half-Heusler ZrNiGe (No. 216) was studied in r²SCAN (remark: signs depend on the cell's orientation), where its ions' part of the Pockels coefficient (r41) equals -0.52 pm/V.